Crystal & Symmetry & Case & Method & Calculated band gap [eV] & experiment \\
\hline
Pt5Pd3 & R-3m & - & hybrid DFT (HSE06) & 0.0 & - \\
Ta2NbWRu2 & Cmmm & uniaxial [001] strain of +3% & DFT (PBEsol) & 0.0 & - \\
TiWS2Te2 & P-6m2 & - & PBEsol+DMFT & 0.0 & - \\
zinc-blende Si0.5Ge0.5 & - & +2.25% [110] uniaxial strain, lateral dimensions fixed & DD-r2SCANH & 1.0 & Si0.5Ge0.5 (alloy, amorphous): optical gap 1.43 eV (film, hydrogenated a-Si,Ge:H, about 50 at.% Ge, magnetron sputtered, Tauc plot) \\
V3Zn6Al2Ga & C2/m & -0.75% biaxial strain in the (001) plane & SOGGA11 & 0.0 & - \\
K2SnH6 & P-3m1 & - & r2SCANh & 2.0 & - \\
NbCoSn half-Heusler & - & - & rSCAN & 1.2 & - \\
Pd4AgGaP & P4/mmm & - & hybrid DFT (HSE06) & 0.0 & - \\
Sc4Se3SCl4 & Fmm2 & - & LC-ωPBE & 7.2 & - \\
RbAsS2 & Cc & (010) biaxial strain, ε∥ = +2%, ε⊥ = 0 & M06-SX & 3.1 & - \\
rock-salt cadmium oxide & - & biaxial ε∥ = -2.25%, (110) plane & optB88-vdW & 0.0 & unstrained CdO (Fm-3m): optical gap 2.1 eV (mostly optical gaps, may exceed electronic gap) \\
ordered RbKSe0.75S0.25 & Pm & - & r2SCAN+D3(BJ)-ATM & 2.7 & - \\
Mg2CoZn2Hg & C2/m & - & hybrid DFT (HSE06) & 0.0 & - \\
VAu4 & I4/mmm & biaxial ε∥ = +1.5%, (001) plane & HSE03 & 0.0 & - \\
Al4NPAs2 & Pm & - & TASK & 0.9 & - \\
Li2AgBiCl6 & R3 & - & DD-RSH-CAM+SOC & 4.7 & - \\